Computed values

According to r²SCAN ΔSCF on r²SCAN+rVV10 geometries, a C atom (in C3H8ClOSi; bonded to 3 H and C) of the adsorbed product of the step O-Si(nPr)Cl2* + H2O → O-Si(nPr)Cl(OH)* + HCl (earlier: Si(nPr)Cl3 binds at O-H and loses Cl as HCl) on a-SiO2 functionalized with OH at 4.1 groups/nm² (adsorbate coverage of 0.69 per nm²) (remark: not checked against measurements; one small patch, and a learned potential made the glass; the surface is metastable, as it has a lower form; the product may have lower forms) has a core-level C 1s binding-energy shift (relative to C bonded to 3 H and C in gaseous Si(nPr)Cl3) of -0.67 eV, an initial-state part of the C 1s shift (relative to C bonded to 3 H and C in gaseous Si(nPr)Cl3) of -0.20 eV and a final-state (screening) part of the C 1s shift (relative to C bonded to 3 H and C in gaseous Si(nPr)Cl3) of -0.47 eV.